First-principles data

adsorbed SOCl2 on clean Pnma NiSi(010), with b the shortest cell edge, molecular adsorption, coverage 0.89 nm⁻²
functional: r2SCAN+rVV10
remark: the thin slab distorts; the surface is metastable, as it has a lower form; at best metastable, as a reacted form is lower in r2SCAN+rVV10
shortest bond length between an S atom of the adsorbate and an Si atom of the surface: 2.52 Å
shortest bond length between an Cl atom of the adsorbate and an Ni atom of the surface: 2.26 Å
shortest bond length between an O atom of the adsorbate and an Si atom of the surface: 1.74 Å
largest change in S-Cl bond length on adsorption: 0.313 Å
largest change in S-O bond length on adsorption: 0.139 Å

H2S/Si(100)-p(2×2), clean surface with buckled dimers, molecular adsorption, coverage 0.85 nm⁻²
functional: r2SCAN+rVV10
remark: at best metastable, as a reacted form is lower in r2SCAN+rVV10
shortest bond length between an S atom of the adsorbate and an Si atom of the surface: 2.37 Å
largest change in S-H bond length on adsorption: 0.033 Å